According to r2SCAN+rVV10, the reaction Mo(CO)6 → Mo(CO)5* + CO* at a full inhibitor layer of pyrrole (bound by pyrrole → C4H4N* + ½ H2; 3.9 per nm²) on bare TiN(100) slab (A = 1.78 nm² per cell) (remark: not checked against measurements; the inhibitors move aside, over an unknown barrier) has a reaction energy before product desorption, relative to the separated reactants of 0.23 eV.

At the ωB97M-V//r2SCAN+rVV10 level, the reaction O-H* + HfCpCl3 → O-Hf(C5H5)Cl2* + HCl (HfCpCl3 = trichloro(cyclopentadienyl)hafnium) at a full inhibitor layer of acetic acid (bound by AcOH + OH* → C2H3O2* + H2O; 6.7 per nm²), less one molecule per cell, on amorphous HfO2 film surface with an areal OH density of 6.7/nm² (A = 1.19 nm² per cell) (remark: not checked against measurements; a surface atom is drawn up, over an unknown barrier; from a constrained structure, not a true saddle; one patch of a glass that a learned potential made) shows an ETS relative to the separated reactants of 0.95 eV, an activation energy Ea referenced to the adsorbed state of 2.25 eV and a ΔE‡ shift of the TS level by the inhibitor (inhibited − uninhibited, best site on each) of 2.12 eV.

According to transition-state theory on optB88-vdW//r2SCAN+rVV10, the reaction Ru(PhEt)(Et-chd) → Ru(Et-chd)* + PhEt* (Ru(PhEt)(Et-chd) = (1-ethyl-1,4-cyclohexadiene)(ethylbenzene)ruthenium) at a full inhibitor layer of 3-hexyne (bound by hexyne → C6H9* + ½ H2; 2.7 per nm²), less one molecule per cell, on bare Cu(111) surface (cell footprint 1.48 nm², gas pressure set to 10 Pa) (remark: not checked against measurements; from a constrained structure, not a true saddle; the inhibitors move aside, over an unknown barrier; with estimated vibrations) has an activation energy of the reaction from the adsorbed state, from the local Arrhenius slope at 250 °C of 1.02 eV, a log10 of the forward rate constant from the adsorbed state (s⁻¹) at 250 °C of 4.3, a decadic logarithm of the reverse reaction rate constant, k in s⁻¹, at 250 °C of 8.5 and a log10(forward TOF / s⁻¹) at 250 °C, without the back reaction of 0.5.

At the r2SCAN+rVV10 level, the reaction Cu(hfac)2 → Cu(hfac)* + hfac* (Cu(hfac)2 = bis(hexafluoroacetylacetonato)copper) at a full inhibitor layer of aniline (bound by aniline → C6H6N* + ½ H2; 1.9 per nm²), less one molecule per cell, on bare Ru(0001) surface (A = 1.57 nm² per cell) (remark: not checked against measurements; from a constrained structure, not a true saddle) shows an ETS relative to the separated reactants of -4.12 eV and a ΔE‡ shift of the TS level by the inhibitor (inhibited − uninhibited, best site on each) of 0.40 eV.

At the ωB97M-V//r2SCAN+rVV10 level, the reaction O-H* + Ru(PhEt)(Et-chd) → O-Ru(PhEt)(Et-chd·H)* (Ru(PhEt)(Et-chd) = (1-ethyl-1,4-cyclohexadiene)(ethylbenzene)ruthenium) on α-cristobalite SiO2(101) with 4.9 single silanols per nm² (1.63 nm² cell) (remark: not checked against measurements) shows a reaction energy before product desorption, relative to the separated reactants of -0.63 eV.

According to transition-state theory on optB88-vdW//r2SCAN+rVV10, the reaction Ru(acac)3 → Ru(acac)2* + acac* (Ru(acac)3 = tris(acetylacetonato)ruthenium) on bare Co(0001) surface (cell footprint 1.47 nm², gas pressure set to 10 Pa) (remark: r2SCAN+rVV10 missed its lab check on sticking probabilities; crowded by its periodic images; from a constrained structure, not a true saddle; the adsorbed molecule has a nearly broken bond; with estimated vibrations) has an activation energy of the reaction from the adsorbed state, from the local Arrhenius slope at 250 °C of 0.46 eV, a log10 of the forward rate constant from the adsorbed state (s⁻¹) at 250 °C of 7.2 and a log10(forward TOF / s⁻¹) at 250 °C, without the back reaction of 4.1.

At the r2SCAN+rVV10 level, HfCl4 adsorbed on a full inhibitor layer of phenylphosphonic acid (bound by PhPO3H2 → PC6H6O3* + ½ H2; 2.0 per nm²), less one molecule per cell, on bare W(110) surface (A = 1.48 nm² per cell) shows a shortest Cl–W distance between the molecule and the surface (Cl in the molecule, W in the surface) of 2.58 angstrom, a shortest Hf–W distance between the molecule and the surface (Hf in the molecule, W in the surface) of 2.64 angstrom, a height of the precursor Hf atom above the topmost heavy atom of the undisturbed layer of -1.8 angstrom and a q_Bader of the adsorbed molecule of -0.75 e.

According to HSE06-D3(BJ)//r2SCAN+rVV10, the reaction N-H* + MoCp2H2 → N-MoH2(C5H5)* + CpH (MoCp2H2 = bis(cyclopentadienyl)dihydridomolybdenum) at a full inhibitor layer of acetic acid (bound by AcOH + NH2* → C2H3O2* + NH3; 4.3 per nm²), less one molecule per cell, on a-Si3N4 slab terminated by NH2 (4.3 nm⁻²) and NH (4.3 nm⁻²) (A = 1.16 nm² per cell) (remark: not checked against measurements; its edge-sharing tetrahedra may be unusually reactive; one patch of a glass that a learned potential made; the slab has a lower form) has an ETS relative to the separated reactants of 2.84 eV, an activation energy Ea referenced to the adsorbed state of 3.75 eV, a ΔE‡ shift of the TS level by the inhibitor (inhibited − uninhibited, best site on each) of 1.42 eV, a reaction energy before product desorption, relative to the separated reactants of 2.10 eV and a reaction energy including product desorption, relative to the separated reactants of 2.39 eV.

According to r2SCAN+rVV10, the reaction Hf(NMe2)4 → Hf(NMe2)3* + NMe2* (Hf(NMe2)4 = tetrakis(dimethylamido)hafnium) on hexagonal-phase La2O3(0001) hydroxylated to 10.0 OH groups/nm² (A = 1.20 nm² per cell) (remark: this method missed its lab check on barriers; a lower path may exist; the slab has a lower form; the surface has many forms, and lower ones may exist) has an ETS relative to the separated reactants of -0.71 eV.